Within MACE-MPA-0 (machine-learned potential), GeNi₇ (Pmm2) is found to have a bulk modulus of 187 GPa.